First-principles data

Task: estimate the r2SCAN meta-GGA result for Ca₂Ge₃O₈ (#12).
Answer: K0 148 GPa